Calculated properties

- InMgBi [F-43m], at 3 GPa: r²SCAN minimum optical phonon frequency ω_min at the Γ point (imaginary modes negative) 102.6 1/cm